Simulation summary

Calculations on NdBiHf2O7 (Cc) with DFT (r2SCAN) yield a bulk modulus of 111 GPa.
Calculations on Al2PN (No. 122) with DFT (r2SCAN) yield a density of 2.80 g/cm³, an energy above competing phases of 193 meV/atom and a cohesive energy of 4.83 eV/atom.
Calculations on FeAl3N4 (P-43m) with DFT (r2SCAN) yield a largest atomic moment of 3.55 μB, a magnetisation of 0.00 T and a lead of parallel spins over the best other order of -61 meV per magnetic atom.
With r2SCAN with the gap of HSE06, with independent particles, we obtain for LiSr2Ac3Al2Ta2O15 (No. 167) a highest principal long-wave refractive index of 2.02 and an energy of the single oscillator that stands for its dispersion of 10.3 eV.
Calculations on rutile nickel(IV) oxide with DFT (r2SCAN) yield a largest atomic moment of 0.29 μB, a magnetisation of 0.18 T, a size of the spin polarisation at Fermi level of 66 % and a lead of parallel spins over the best other order of 7 meV per magnetic atom.
Calculations on Y2Zr4O11 (No. 8) (start: r²SCAN, carriers: holes) with G₀W₀@r2SCAN, with spin-orbit coupling where it matters, at 300 K yield a density-of-states mass of the holes by G0W0 of 4.49 mₑ.
With DFT (r2SCAN), we obtain for chalcopyrite BeSnP2 (temperature: 300) a lattice thermal conductivity along c at 300 K by the Boltzmann equation in r2SCAN of 33.20 W/(m K) and a rise in the lattice thermal conductivity in r2SCAN at 300 K with one isotope of each element of 18.3 %.
With hybrid DFT (HSE06), we obtain for MgIn2S4 (magnesium thioindate) (No. 166) a complexity factor of the electrons in HSE06 of 3.1, an electron mass in HSE06, in the lightest direction of 0.32 mₑ, an electron mass in HSE06, in the heaviest direction of 0.42 mₑ, a least vertical distance from the electrons' band to the next, near its edge, in HSE06 of 1.09 eV, an assured complexity factor of the electrons in HSE06 of 3.1 and an assured density-of-states mass of the electrons in HSE06 of 0.75 mₑ.
Calculations on LuCuMgTe3 (No. 160) with hybrid DFT (HSE06) yield a computed band gap of 1.5 eV.
Calculations on BiZnAlS4 (No. 126) (wavelength: 355, thickness: 2000, diameter: 80, bias: 5, gap: HSE06, bands: semilocal) with HSE06, with r2SCAN's spin-orbit correction yield a computed band gap in the photodiode of 1.57 eV.
Calculations on the (012) surface of Sn4Ge4SeS7 (No. 4) with r2SCAN+rVV10 yield a surface energy of 0.4 J/m².
With hybrid DFT (HSE06), we obtain for LiAgSc2S4 (No. 74) a computed least direct gap of 2.57 eV.
Calculations on Cu4In2Sn (Cmcm) with DFT (r2SCAN) yield a shear modulus of 46 GPa and a Young's modulus of 120 GPa.
Calculations on Gd2Be3W2O12 (No. 142) with DFT (r2SCAN) yield a shear modulus of 94 GPa and a Young's modulus of 237 GPa.
Calculations on HfTa2Nb5 (Cmmm) with DFT (r2SCAN) yield a density of 11.28 g/cm³, an energy above competing phases of 45 meV/atom, a cohesive energy of 6.76 eV/atom and a states at Fermi level of 1.35 per eV per atom.
Calculations on Ir4Ga5Al6 (No. 146) with DFT (r2SCAN) yield a volume of 15 Å³ per atom.
Calculations on MnCrNbO6 (No. 102) with DFT (r2SCAN) yield a shear modulus of 115 GPa and a Young's modulus of 297 GPa.
With DFT (r2SCAN), we obtain for the (110) surface of Sr5Ge2N6 (No. 12) a surface energy of 0.8 J/m².
Calculations on CdBi2 (No. 205) with r2SCAN, intrinsic part, bands filled at 300 K yield a spin Hall conductivity in r2SCAN of 859 ħ/e S/cm.
Calculations on ordered Sn0.5Ge0.5Br4 (No. 216) with r2SCAN+rVV10 yield a density of 3.93 g/cm³, an energy above competing phases of 24 meV/atom and a cohesive energy of 2.62 eV/atom.
With hybrid DFT (HSE06), we obtain for PbYBi3Si3O13 (P63) a computed band gap of 5.0 eV.
With isotropic Eliashberg theory in r2SCAN, we obtain for ZrNb3N3 (No. 221) (spin-orbit: if heavy) a superconducting temperature by isotropic Eliashberg theory in r2SCAN, with any correction for spin-orbit coupling of 9.7 K.
Calculations on the (0001) surface of La3BiO3Se3 (No. 166) with r2SCAN+rVV10 yield an ionization potential of 6.3 eV.
Calculations on AgFePt2O6 (No. 12) (temperature: 300) with Boltzmann equation in PET-OMat, on a structure that the potential relaxed and DFT didn't yield a share of the lattice thermal conductivity that is tunnelling between modes at 300 K by the Boltzmann equation in a learned potential of 0.62 %, a share of the heat-carrying phonons' scattering that is by four-phonon collisions at 300 K by the Boltzmann equation in a learned potential of 8.0 %, a free path beyond which half of the heat is carried at 300 K by the Boltzmann equation in a learned potential of 83.4 nm, a lattice thermal conductivity along a at 300 K by the Boltzmann equation in a learned potential of 26.36 W/(m K), a lattice thermal conductivity along b at 300 K by the Boltzmann equation in a learned potential of 27.59 W/(m K) and a lattice thermal conductivity along c at 300 K by the Boltzmann equation in a learned potential of 8.08 W/(m K).
Calculations on La2Ta3O8S2 (No. 58) with DFT (r2SCAN) yield an energy of formation of -3.1 eV per atom.
With r2SCAN+U, we obtain for ilmenite-type CuVO3 (No. 148) a birefringence at 589 nm of 0.001.
With r2SCAN+U, we obtain for Sr2AgCuO4 (No. 12) a density of 5.64 g/cm³ and an energy above competing phases of 51 meV/atom.
With DFT (r2SCAN), we obtain for ZnBe3Te4 (No. 5) a volume of 24 Å³ per atom.
Calculations on NaThAgAs2 (No. 164) with HSEsol yield a computed least direct gap of 1.83 eV, a computed band gap with spin-orbit coupling of 1.28 eV, a density of 7.15 g/cm³ and an energy above competing phases of 52 meV/atom.
Calculations on CrB4 (chromium tetraboride) (No. 71) with DFT (r2SCAN) yield a density of 4.30 g/cm³, an energy above competing phases of 9 meV/atom, a cohesive energy of 5.91 eV/atom and a states at Fermi level of 0.09 per eV per atom. Experimentally, CrB4 (orthorhombic, Pnnm) has a density of 4.25 g/cm³.
With hybrid DFT (HSE06), we obtain for RbB2PO6 (No. 33) (temperature: 300) a lattice thermal conductivity in its best direction at 300 K by the Boltzmann equation in HSE06 of 2.93 W/(m K), a mean lattice thermal conductivity with one isotope of each element at 300 K by the Boltzmann equation in HSE06 of 1.60 W/(m K), a share of the heat-carrying phonons' scattering that is by four-phonon collisions at 300 K by the Boltzmann equation in HSE06 of 19.1 %, a free path beyond which half of the heat is carried at 300 K by the Boltzmann equation in HSE06 of 2.6 nm, a lattice thermal conductivity along a at 300 K by the Boltzmann equation in HSE06 of 1.31 W/(m K) and a lattice thermal conductivity along b at 300 K by the Boltzmann equation in HSE06 of 0.29 W/(m K).
With r2SCAN+rVV10, we obtain for the (01-13) surface of ordered SnSb0.5As1.5 (No. 164) a surface energy of 0.5 J/m².